First-principles data

compound & space group & case & method & remark & result \\
\hline
H interstitial at the interface of coherently strained Si0.5Ge0.5 on Si(001) & - & 8.1 Å inside Si0.5Ge0.5 from interface 1, neighbours 1 Ge + 1 Si (charge +1) and 1 Si (charge -1) & r2SCAN & one site in one model; one charge is only metastable; the same calculation in HSE06 missed its lab check & E_t − E_v (0/-1), Si0.5Ge0.5 -0.19 eV \\
pristine (100) surface of TiN & - & reaction Ru(EtCp)2 → C14H17Ru* + H* (by C-H scission, on the surface's metal atoms; Ru(EtCp)2 = bis(ethylcyclopentadienyl)ruthenium) at a full inhibitor layer of benzotriazole (bound by benzotriazole → C6H4N3* + ½ H2; 5.0 per nm²), 1.78 nm² of surface per supercell & rev-vdW-DF2//r2SCAN+rVV10 & not checked against measurements; from a constrained structure, not a true saddle & transition-state energy relative to the separated reactants 4.63 eV; activation energy from the adsorbed state 5.26 eV; increase in TS energy caused by the inhibitor, relative to the uninhibited surface, each at its best site 4.14 eV \\
gas-phase ligand exchange Ir(acac)(CO)2 + AlH(CH3)2 → IrH(CO)2 + Al(acac)(CH3)2 & - & acac: acetylacetonate & ωB97X-D3(BJ) & - & Δ_rS(298 K, 1 bar) 14.4 J/(mol K); zero-point energy correction to the reaction enthalpy 1.8 kJ mol⁻¹ \\
reaction CH2CH* → CH2* + CH* on Si/Ti-terminated C54-TiSi2(131) (axes a < b < c) & - & - & RPBE//rev-vdW-DF2 & not checked against measurements & surface reaction energy ΔE, each adsorbate in its own cell 0.03 eV \\
reaction Al(hfac)* → Al* + hfac* on Ir(111) & - & hfac: hexafluoroacetylacetonate & rev-vdW-DF2 & - & aluminum-oxygen distance in the activated complex (bond being broken) 2.68 Å; rigid-slab imaginary frequency at the first-order saddle point, given as a positive number 116 cm-1; net Bader charge of the adsorbate at the transition state 0.20 e; zero-point energy correction to the forward activation energy -0.04 eV \\
an antiparallel bilayer of SnSe2 on HfSe2 in AbC CbA stacking & - & sites lettered from the bottom, anions in capitals, strained to a common lattice & rev-vdW-DF2 & not checked against measurements; sensitive to the choice of valence shells & E_tot − E_tot(AbC AcB stacking) 77.24 meV per unit cell; interlayer separation measured between the facing planes of atoms 3.655 Å \\
TMS-functionalized α-cristobalite SiO2(101) with 2.4 O-TMS and 2.4 OH per nm² & - & C atom (in a molecule with no bond to the surface; bonded to H and 2 C; one of 5 alike) of intact adsorbed aniline, adsorbed at a surface density of 0.61 × 10¹⁴ per cm² & PBEsol ΔSCF on r2SCAN+rVV10 geometries & not checked against measurements; one of several forms of this termination & core-level C 1s binding-energy shift (relative to C bonded to H and 2 C in gaseous aniline, 1.39 and 1.40 Å from its heavy neighbours) -0.80 eV \\
the reactant complex of the gas-phase abstraction Ir(EtCp)(cod) + OH → Ir(cyclo[C(CHCH3)CHCHCHCH])(cod) + H2O & - & doublet; cod: 1,5-cyclooctadiene & PBE0-D3(BJ)//ωB97X-D3(BJ) & not checked against measurements & enthalpy relative to the separated reactants at 298 K -104.5 kJ mol⁻¹ \\
gas-phase ion-pair formation e⁻ + Si(OH)(OMe)2 → Si(OMe)2⁺ + OH⁻ + e⁻ & - & - & PBE0-D3(BJ)//ωB97X-D3(BJ) & not checked against measurements & E_th (thermochemical, 0 K) 10.24 eV \\
CuAu-I ordered InGaAs2 & - & vacancy–antimony defect pair (VAs–SbAs), alloy with ordered site occupancies, in the most stable geometry found along its diffusion pathway & HSE06 & a rival form or path lies close; not checked against measurements & lowest principal value of the force dipole tensor at defect charge q = +1, Fermi level at the top of the valence band (positive when it dilates the crystal) -6.1 eV; intermediate principal double-force moment of the defect (elastic dipole, positive = expansive), charge +1, Fermi level at the top of the valence band 1.6 eV; maximum principal elastic dipole, charge +1, E_F − E_VBM = 0 (positive for expansion) 9.1 eV \\
an isolated pair of neutral B and Lu atoms & - & lowest electronic state found, head-on collision, by centre-of-mass energy & scalar-relativistic PBE0 & not checked against measurements & minimum approach distance at an energy of 1000 eV 0.410 Å; minimum approach distance at an energy of 3000 eV 0.2674 Å \\
ion-pair production in the gas phase (e + NH2OH → HONH⁺ + H⁻ + e) & - & parent molecule: hydroxylamine & PBE0-D3(BJ)//ωB97X-D3(BJ) & not checked against measurements & E_th (thermochemical, 0 K) 12.50 eV \\
free pair of neutral nitrogen and rhenium atoms & - & lowest electronic state found, unrestricted calculation & scalar-relativistic PBE0 & unlike r2SCAN's & net number of unpaired spins at a separation of 1.3 Å 2; net number of unpaired spins at a separation of 1.4 Å 2; net number of unpaired spins at a separation of 1.5 Å 2 \\
diamond-cubic Ge & Fd-3m & substitutional chromium impurity (CrGe), defect density 1e20 cm-3, -1 charge state, 3 unpaired spins, electron-phonon scattering not included & r2SCAN + T-matrix and Boltzmann transport & this method missed its lab check on dopants that give free carriers; leaves out scattering by the defect's spin or reorientation & average phonon-defect scattering rate at 0.5 THz due to force-constant changes only 1.3 ns⁻¹; average phonon-defect scattering rate at 1 THz due to force-constant changes only 250 ns⁻¹; average phonon-defect scattering rate at 1.5 THz due to force-constant changes only 66 ns⁻¹; average phonon-defect scattering rate at 2 THz due to force-constant changes only 91 ns⁻¹; average phonon-defect scattering rate at 3 THz due to force-constant changes only 70 ns⁻¹; average phonon-defect scattering rate at 4 THz due to force-constant changes only 12 ns⁻¹ \\
a free-standing (-111) film of 10 cation layers cut from monoclinic (P21/c) HfO2 & - & bare & r2SCAN+rVV10 & not checked against measurements & eff. coordination no., cation layer 1 from the surface, avg. of both faces 5.8; eff. coordination no., cation layer 2 from the surface, avg. of both faces 6.8; eff. coordination no., cation layer 3 from the surface, avg. of both faces 6.8; eff. coordination no., cation layer 4 from the surface, avg. of both faces 6.8; eff. coordination no., cation layer 5 from the surface, avg. of both faces 6.8 \\
amorphous InGaZnO4 of low density (4.75 g/cm³) & - & In atom (bonded to 5 O at 2.04 to 2.32 Å), defect-free, quenched sample 4 & LAK on r2SCAN geometries & such values missed their lab check, which had only other elements; a learned potential made the glass; the sign means little, as η is near 1 & indium-115 quadrupolar coupling C_Q -307 MHz \\